Simulation summary

zinc-blende SiGe (F-43m, #216), Ag on the Si site, an ordered alloy, charge 0, spin 1/2, about Cs symmetry, nucleus: Ag with 4 Ge at 2.47 to 2.54 Å, part of the defect, 2.53 Å from the atom with the most spin; hybrid DFT (HSE06) (remark: transition-metal guests' couplings missed their lab check; not the lowest state that a search found; not HSE06's ground state; may be spin-contaminated; sensitive to the k-mesh; rough, as it's sensitive to the k-mesh); axial component b of the ¹⁰⁷Ag hyperfine tensor (A_∥ = A_iso + 2b) 26.5 MHz
tetragonal TiSrO3, Ag on the Ti site, charge -1, spin 1, about C1 symmetry, nucleus: Ag with 6 O at 2.07 to 2.09 Å, part of the defect and with the most spin; r2SCAN on HSE06 geometries (remark: transition-metal guests' couplings missed their lab check; some of the distortion may be the host's own; the orbital term is left out, and may be large); axial component b of the ¹⁰⁷Ag hyperfine tensor (A_∥ = A_iso + 2b) 0.29 MHz
β-Si3N4 (P63/m, #176), Ag on the Si site, charge +1, spin 2, about Cs symmetry, nucleus: Ag with 4 N at 2.02 to 2.05 Å, part of the defect, 2.03 Å from the atom with the most spin; r2SCAN on HSE06 geometries (remark: transition-metal guests' couplings missed their lab check; the ground state is unsure; the orbital term is left out, and may be large); axial component b of the ¹⁰⁷Ag hyperfine tensor (A_∥ = A_iso + 2b) -1.73 MHz